Computed values

| crystal | system | theory | remark | vertical charge transition level above the GaN VBM (charge +1 → 0) [eV] | Franck-Condon relaxation energy in charge state 0 after the vertical transition from +1 [eV] | vertical charge transition level above the GaN VBM (charge 0 → +1) [eV] | Franck-Condon relaxation energy in charge state +1 after the vertical transition from 0 [eV] | mass-weighted structural difference between the equilibrium geometries in charge states +1 and 0 [amu^½ Å] |
|---|---|---|---|---|---|---|---|---|
| near-interface Ga vacancy, SiO₂ on (11̄00) GaN | 6.3 Å into the GaN from interface 1, at a site bonded to 4 N | HSE06 | one site in one model; a metastable level; a broken-symmetry spin state; this method missed its lab check | 1.07 | 0.36 | 0.36 | 0.36 | 1.8 |